First-principles data

[DFT-r2SCAN] Al₃Au₂AgO₆(100) slab (C2/m): surface formation energy = 1.02 J m⁻²
[r²SCAN+rVV10] Na3Zn4InF12 (Pm): volume per atom = 12.1 Å³/atom
[DFT-r2SCAN] AgCa₂O₂Cl (R-3m): formation energy from the elements = -2.35 eV atom⁻¹
[DFT-r2SCAN] Cu₂TiScAs₃(0001) slab (R3m): surface formation energy = 0.68 J m⁻²
[DFT-r2SCAN] CoFe₅HfSc₂ (P-3m1): density = 7.75 g/cm^3, formation energy with respect to competing phases = 12 meV/atom, cohesive energy (E_coh) = 4.96 eV atom⁻¹, density of states at the Fermi level = 0.42 per eV per atom
[DFT-PBEsol] NiFe₃Si₄ (R3): K0 = 229 GPa
[r²SCAN+rVV10] WRb₈P₄ (Fd-3m): density = 3.39 g/cm^3, formation energy with respect to competing phases = 47 meV/atom, cohesive energy (E_coh) = 2.64 eV atom⁻¹, density of states at the Fermi level = 0.26 per eV per atom
[PET-MAD corrected by r²SCAN, by classical dynamics] Na₇O₄H (R3m), element: Na, temperature: 600, vacancies: 2: log10 of the Na tracer diffusion coefficient (or its upper bound) at 600 K with 2% Na vacancies, from MD with a DFT-corrected potential = -6.04 cm²/s, log Na-ion conductivity (or upper bound) at 600 K with 2% Na vacancies = -0.89 log₁₀ of S/cm, Ea for Na diffusion (2% Na-site vacancies, DFT-corrected MLIP-MD) = 0.35 eV
[r²SCAN+rVV10] Rb3BiSe3 (R3m): K0 = 15 GPa
[r²SCAN+rVV10] Heusler SnTiFe₂(111) slab (Fm-3m): vacuum work function = 4.54 eV
[the study of adsorption in BEEF-vdW (on RPBE's structures)] MnFe6Al3 (P21/m), (10-2) surface: standard deviation of the oxygen adsorption energy over the BEEF-vdW ensemble = 0.26 eV
[r²SCAN+rVV10, against HSE06's band edges] Zn₂CdMgS₄ (I-4), substitutional P on the S site: acceptor level position above Ev = 1.35 eV, min(ET − EV, EC − ET) for the deepest defect level = 1.35 eV, acceptor-related emission peak energy = 1.48 eV, classical capture barrier = 1.27 eV
[DFT-r2SCAN] AlTi₃GeSi₄ (Cmcm): volume per atom = 14.7 Å³/atom
[r²SCAN+rVV10] TlCu2PSe3 (P213): shear modulus = 4 GPa, Young's modulus (Y) = 12 GPa
[DFT-r2SCAN] GaV₅C₂(121) slab (Immm): surface formation energy = 2.67 J m⁻²
[DFT-r2SCAN] Cr₃Mg₂N₅ (P6₃/mmc): shear modulus = 171 GPa, Young's modulus (Y) = 408 GPa
[DFT-r2SCAN] MnFeOs2 (Cmcm): density = 15.61 g/cm^3, formation energy with respect to competing phases = 50 meV/atom, cohesive energy (E_coh) = 6.04 eV atom⁻¹, density of states at the Fermi level = 0.57 per eV per atom
[DFT-r2SCAN] GaFe₂B (P-6m2): shear modulus = 85 GPa, Young's modulus (Y) = 215 GPa
[r²SCAN+rVV10] SiTe₂(010) slab (Ibam): surface formation energy = 0.16 J m⁻²
[DFT-r2SCAN] CuZr₆Si₈S₄ (Cmcm): magnetization M = 0.00 μB/atom
[DFT-r2SCAN] W₃HfScC₅ (Pmm2): theoretical energy gap = 0.00 eV
[DFT-r2SCAN] BaV2O6 (C222), (131) surface: surface formation energy = 0.59 J m⁻²
[DFT-r2SCAN] Ti3SiB5 (Cmcm): shear modulus = 213 GPa, Young's modulus (Y) = 490 GPa
[r²SCAN+rVV10] Zr₅Rb₄O₁₂ (R-3): volume per atom = 16.3 Å³/atom